According to SevenNet-l3i5 (machine-learned potential), a Sn_Sb center (next to 2 Ga and 2 In) in InGa4P2Sb3 [Cm, monoclinic] (1 in 9) has a substitutional energy of 0.2 eV. According to r2SCAN meta-GGA, an Y_Zr center in ZrTiIr [C2/m, monoclinic] (1 in 12) has a substitutional energy of 0.5 eV.